{"formula": "PrSmO3", "sg": "P2/m, No. 10", "xc": "SevenNet-l3i5 (machine-learned potential)", "formation energy [eV per atom]": -3.35}
{"formula": "cubic ZrO2", "sg": "Fm-3m, No. 225", "xc": "DFT-PBE", "formation energy [eV per atom]": -3.39, "experiment": "ZrO2 (phase not stated): formation enthalpy -1090 kJ/mol"}
{"formula": "GaB3N3Sb", "sg": "Cm, No. 8", "xc": "BLYP", "remark": "doubtful: it includes the strain energy of another functional's geometry", "formation energy [eV per atom]": -0.17}
{"formula": "rock-salt HgS", "sg": "Fm-3m", "xc": "DFT-r2SCAN", "formation energy [eV per atom]": -0.05, "experiment": "HgS (phase not stated): formation enthalpy -0.302 eV/atom (298 K)"}
{"formula": "CuAgBrI", "sg": "R3m, No. 160", "xc": "PBE+D3(BJ)", "formation energy [eV per atom]": -0.31}
{"formula": "RuTiSn", "sg": "P6_3/mmc, No. 194", "xc": "PET-OMat-S (machine-learned potential)", "formation energy [eV per atom]": -0.32}
{"formula": "NiRu", "sg": "R-3m, No. 166", "xc": "DFT-PBEsol", "formation energy [eV per atom]": 0.17}
{"formula": "NaNbO3", "sg": "R3c", "xc": "LAK", "remark": "doubtful: it includes the strain energy of another functional's geometry", "formation energy [eV per atom]": -2.72, "experiment": "NaNbO3 (rhombic, Pbcm): formation enthalpy -1325 kJ/mol (298 K)"}